Calculated properties

crystal & system & method & remark & result \\
\hline
interstitial C near the interface of SiO2 on 4H-SiC(11-20) & 6.4 Å into the 4H-SiC from interface 1, bonded to 1 C + 2 Si at charge +2, bonded to 1 C + 3 Si at charge -2 & HSE & one site in one model; this method missed its lab check & effective correlation energy U (negative for negative-U behavior), charge state +1 0.71 eV; effective correlation energy U (negative for negative-U behavior), charge state 0 0.79 eV; effective correlation energy U (negative for negative-U behavior), charge state -1 0.38 eV \\
one N atom replacing one O atom in a-InGaZnO4 at a reduced density of 4.75 g/cm³ & site-averaged & DD-PBE0 & a learned potential made the glass; not checked against measurements, and a related check on crystals missed; a single hole may be bound too weakly & effective electron–electron correlation energy U 0.66 eV \\
substitutional nitrogen impurity (N_O) in amorphous In-Ga-Zn-O of composition In:Ga:Zn = 3:2:1 & O site, defect-free cell: d(O–Ga) = 1.89 Å, d(O–Zn) = 1.94 Å, d(O–In) = 2.18, 2.49 Å & DD-PBE0 & a learned potential made the glass; not checked against measurements, and a related check on crystals missed; a single hole may be bound too weakly; one site in one model & effective electron–electron correlation energy U 0.05 eV \\
interstitial O in amorphous In-Ga-Zn oxide (In:Ga:Zn = 1:2:1) & at a site where it rests at charge 0 as a peroxide ion, with O bonded to Ga at 1.93 Å, Zn at 2.11 Å, and O bonded to Ga at 1.93 Å, In at 2.23 Å & r²SCAN & a learned potential made the glass; not checked against measurements, and a related check on crystals missed; a single hole may be bound too weakly; one site in one model & effective electron–electron correlation energy U 0.00 eV \\
an O vacancy near the interface of amorphous HfO2 on amorphous InGa3Zn2O8 & 1.0 Å into the amorphous HfO2 from interface 1, at a site bonded to 3 Hf & HISS & one site in one model; includes a wider rearrangement of the stack; a lower structure may be missing; the same calculation in HSE06 missed its lab check & effective correlation energy U (negative for negative-U behavior), charge state +1 -1.49 eV \\
interstitial O2 molecule in amorphous In-Ga-Zn oxide (In:Ga:Zn = 3:1:1) & at a void-edge site hosting molecular O2 (S = 1) at q = 0, neither O coordinated to a metal & DD-PBE0 & a learned potential made the glass; not checked against measurements, and a related check on crystals missed; one site in one model; includes a lasting rearrangement of the glass & effective electron–electron correlation energy U 0.34 eV \\
V_O near the interface of orthorhombic Hf0.5Zr0.5O2 with its (100) face on amorphous SiO2 & depth 4.5 Å into o-Hf0.5Zr0.5O2 measured from interface 2, 1 Hf + 2 Zr coordination & HISS & one site in one model; the same calculation in HSE06 missed its lab check & effective correlation energy U (negative for negative-U behavior), charge state +1 0.38 eV; effective correlation energy U (negative for negative-U behavior), charge state 0 1.16 eV; effective correlation energy U (negative for negative-U behavior), charge state -1 0.08 eV \\
a Ga vacancy near the interface of Al2O3 on GaN(0001) & 6.1 Å into the GaN from interface 1, the Ga face, (0001), of GaN against Al2O3, at a site bonded to 4 N & HISS & one site in one model; the defect moves or rebonds away from this site; not converged with the cell's size; a broken-symmetry spin state; the same calculation in HSE06 missed its lab check & effective correlation energy U (negative for negative-U behavior), charge state +2 0.05 eV; effective correlation energy U (negative for negative-U behavior), charge state +1 0.21 eV \\
interstitial oxygen in amorphous indium gallium zinc oxide (In:Ga:Zn = 4:1:1) & at a site where it rests at charge 0 as a peroxide ion, with O bonded to Ga at 1.89 Å, In at 2.26 Å, and O bonded to Zn at 1.98 Å, In at 2.21 Å, Ga at 2.21 Å & HSE06 (relaxed in HSE06) & a learned potential made the glass; not checked against measurements, and a related check on crystals missed; one site in one model; includes a lasting rearrangement of the glass & effective electron–electron correlation energy U 0.18 eV \\
substitutional nitrogen impurity (N_O) in amorphous In-Ga-Zn-O of composition In:Ga:Zn = 2:1:3 & site: O, original bonds: O–Zn 1.85 Å, O–Zn 2.10 Å, O–In 2.15 Å & HSE & a learned potential made the glass; not checked against measurements, and a related check on crystals missed; a single hole may be bound too weakly; one site in one model & effective electron–electron correlation energy U -0.49 eV \\
O dangling bond with a single Hf back neighbor near the interface of an amorphous HfO2 film on monolayer WS2 & within non-crystalline HfO2, 2.0 Å from interface no. 1 & HSE06+D3(BJ) & one site in one model; this method missed its lab check & effective correlation energy U (negative for negative-U behavior), charge state 0 -0.07 eV \\
N on O's site in amorphous In-Ga-Zn oxide (In:Ga:Zn = 2:1:2) & at an O site originally bonded to Zn at 1.93 Å, Zn at 1.93 Å, In at 2.16 Å, In at 2.22 Å & HISS & a learned potential made the glass; not checked against measurements, and a related check on crystals missed; a single hole may be bound too weakly; one site in one model & effective electron–electron correlation energy U 0.11 eV \\
unsaturated bond on a Ga atom bonded to three N atoms, close to the interface of Al2SiO5 on GaN(0001) & 0.8 Å into the GaN from its (0001) gallium-face interface with Al2SiO5 (interface 1) & HISS & one site in one model; the same calculation in HSE06 failed its lab check on Si and SiC & effective correlation energy U (negative for negative-U behavior), charge state 0 0.72 eV \\
self-trapped-hole peroxide center with net charge +2 in amorphous In-Zn mixed oxide ([In]:[Zn] = 1:3) & on atoms within a few Å of an O site at the top of the valence band, originally bonded to Zn at 1.98 Å, Zn at 1.98 Å, In at 2.07 Å, Zn at 2.14 Å & DD-PBE0 & a learned potential made the glass; not checked against measurements, and a related check on crystals missed; a single hole may be bound too weakly; one site in one model & effective electron–electron correlation energy U -0.84 eV \\
interstitial H near the interface of pseudomorphic Al0.25Ga0.75N on GaN(0001) & 0.1 Å into the Al0.25Ga0.75N from interface 2, the N face, (000-1), of GaN against Al0.25Ga0.75N, bonded to 1 Ga + 1 N at charge +1, bonded to 1 Al + 2 Ga at charge -1 & HSE & one site in one model; its depth differs with its charge; this method missed its lab check & effective correlation energy U (negative for negative-U behavior), charge state 0 -1.71 eV \\
N on O's site in amorphous In-Ga oxide (In:Ga = 1:2) & at an O site originally bonded to Ga at 1.78 Å, In at 2.05 Å, In at 2.12 Å & r²SCAN & a learned potential made the glass; not checked against measurements, and a related check on crystals missed; a single hole may be bound too weakly; one site in one model; includes a lasting rearrangement of the glass; the holes would rather be in the valence band & effective electron–electron correlation energy U 1.58 eV \\
oxygen vacancy near the a-Al2O3/a-SiO2 interface & 5.9 Å deep in the a-SiO2 layer measured from interface 1, bonded to 2 Si & TASK & one site in one model; not converged with the cell's size; the same calculation in HSE06 missed its lab check & effective correlation energy U (negative for negative-U behavior), charge state +1 0.37 eV; effective correlation energy U (negative for negative-U behavior), charge state 0 3.26 eV; effective correlation energy U (negative for negative-U behavior), charge state -1 0.42 eV \\
N dopant at the O site of amorphous In-Ga-O with cation ratio In:Ga = 1:5 & site: O, original bonds: O–Ga 1.82 Å, O–Ga 1.85 Å, O–In 2.13 Å & HSE06 (relaxed in HSE06) & a learned potential made the glass; not checked against measurements, and a related check on crystals missed; one site in one model & effective electron–electron correlation energy U 0.48 eV \\
interstitial O in amorphous In-Ga oxide (In:Ga = 2:1) & at a site where it rests at charge 0 as a peroxide ion, with O bonded to Ga at 1.86 Å, In at 2.17 Å, and O bonded to In at 2.22 Å, In at 2.52 Å & r²SCAN & a learned potential made the glass; not checked against measurements, and a related check on crystals missed; a single hole may be bound too weakly; one site in one model; includes a lasting rearrangement of the glass; a lower form of another sort isn't counted; the holes would rather be in the valence band & effective electron–electron correlation energy U -1.13 eV \\
N dopant at the O site of amorphous In-Zn-O with cation ratio In:Zn = 1:1 & at the oxygen site whose three bonds to indium measured 2.08, 2.12 and 2.15 Å before defect formation & HSE & a learned potential made the glass; not checked against measurements, and a related check on crystals missed; a single hole may be bound too weakly; one site in one model; may include the glass's own relaxation; includes a lasting rearrangement of the glass & effective electron–electron correlation energy U 1.09 eV \\
N dopant at the O site of amorphous In-Ga-O with cation ratio In:Ga = 3:1 & O site, first-shell In at 2.15, 2.16, 2.17 and 2.21 Å in the undefected cell & HISS & a learned potential made the glass; not checked against measurements, and a related check on crystals missed; a single hole may be bound too weakly; one site in one model; includes a lasting rearrangement of the glass & effective electron–electron correlation energy U -0.05 eV \\
interstitial H near the Si(001)/Si4O5N2 interface & Δz = 0.1 Å into Si from interface 1, 1 N bonded in the +1 state, 1 Si in the -1 state & HISS & one site in one model; the same calculation in HSE06 missed its lab check & effective correlation energy U (negative for negative-U behavior), charge state 0 -0.39 eV \\
interstitial O in amorphous Ga-Zn oxide (Ga:Zn = 2:1) & at a site where it rests at charge 0 as a peroxide ion, with O bonded to Ga at 2.04 Å, Ga at 2.21 Å, and O bonded to Zn at 1.94 Å, Ga at 2.03 Å & HISS & a learned potential made the glass; not checked against measurements, and a related check on crystals missed; a single hole may be bound too weakly; one site in one model & effective electron–electron correlation energy U -0.53 eV \\
nitrided SiO2 on Si(110) & Si dangling bond (backed by three Si, a centre of the Pb family) near the interface, 0.8 Å into the Si from interface 1 & HSE & one site in one model; this method failed its lab check & effective correlation energy U (negative for negative-U behavior), charge state 0 0.87 eV \\
a-Ga2O3 with interstitial O & site that at defect charge 0 hosts a peroxo group, with two O–Ga bonds of 1.93 and 2.05 Å from one O and two of 1.85 and 2.02 Å from the other & HISS & a learned potential made the glass; not checked against measurements, and a related check on crystals missed; a single hole may be bound too weakly; one site in one model & effective electron–electron correlation energy U -0.85 eV \\
interstitial O atom in the vicinity of the a-Al2O3/a-InGa3Zn2O8 interface & d = 2.9 Å from interface 2 into a-Al2O3, bonding: 2 O (q = +2), 3 Al (q = -2) & HISS & one site in one model; the same calculation in HSE06 missed its lab check & effective correlation energy U (negative for negative-U behavior), charge state +1 1.57 eV; effective correlation energy U (negative for negative-U behavior), charge state 0 0.79 eV; effective correlation energy U (negative for negative-U behavior), charge state -1 -0.30 eV \\
an interstitial O2 molecule in amorphous In-Ga-Zn oxide (In:Ga:Zn = 2:1:1) & at a site beside a void where it rests at charge 0 as a triplet O2 molecule, with O bonded to no metal, and O bonded to Zn at 2.49 Å & r²SCAN & a learned potential made the glass; not checked against measurements, and a related check on crystals missed; one site in one model & effective electron–electron correlation energy U 0.33 eV \\
V_N near the Si3N4/Al0.25Ga0.75N interface on the polar faces of Al0.25Ga0.75N & 4.0 Å deep in a-Si3N4 on N-face Al0.25Ga0.75N (000-1), interface 2, 3 Si neighbours & HISS & one site in one model; not converged with the cell's size; the same calculation in HSE06 missed its lab check & effective correlation energy U (negative for negative-U behavior), charge state +2 -1.04 eV \\
interstitial O in amorphous In-Ga-Zn oxide (In:Ga:Zn = 1:4:1) & at a site where it rests at charge 0 as a peroxide ion, with O bonded to Ga at 1.85 Å, and O bonded to Ga at 1.87 Å, Ga at 2.26 Å & HISS & a learned potential made the glass; not checked against measurements, and a related check on crystals missed; a single hole may be bound too weakly; one site in one model; includes a lasting rearrangement of the glass; a lower form of another sort isn't counted & effective electron–electron correlation energy U -1.28 eV \\
an O vacancy near the interface of amorphous SiO2 on amorphous InGaZnO4 & 1.5 Å into the amorphous SiO2 from interface 2, at a site bonded to 2 Si & TASK & one site in one model; includes a wider rearrangement of the stack; the carrier is trapped on other atoms nearby; a lower state of another sort isn't counted; not converged with the cell's size; the same calculation in HSE06 missed its lab check & effective correlation energy U (negative for negative-U behavior), charge state +1 -2.02 eV \\
N on O's site in amorphous Ga-Zn oxide (Ga:Zn = 1:5) & mean over sites & HISS & a learned potential made the glass; not checked against measurements, and a related check on crystals missed; a single hole may be bound too weakly & effective electron–electron correlation energy U 0.62 eV \\
V_O near the SiO2/GaN interface on the polar faces of GaN & 2.5 Å deep in a-SiO2 on Ga-face GaN (0001), interface 1, 2 Si neighbours & TASK & one site in one model; a lower state of another sort isn't counted; the defect moves or rebonds away from this site; a charge may be bound only by the small cell; the same calculation in HSE06 missed its lab check & effective correlation energy U (negative for negative-U behavior), charge state +1 -1.55 eV \\